Calculations on CaFeIO6 (P312) with r2SCAN yield a cell volume per atom of 12.8 Å³/atom.
With r2SCAN, we obtain for BaB2O4 (R-3) a total magnetic moment per atom of 0.00 μ_B/atom.
With r2SCAN, we obtain for KMgFe4As4 (potassium magnesium iron arsenide) (P4/mmm) a mass density of 5.11 g/cm3, an E_coh of 3.50 eV per atom and a DOS at the Fermi level of 0.19 per eV per atom.
Calculations on MgSnN2 (P4/mmm) with r2SCAN yield a total magnetic moment per atom of 0.00 μ_B/atom.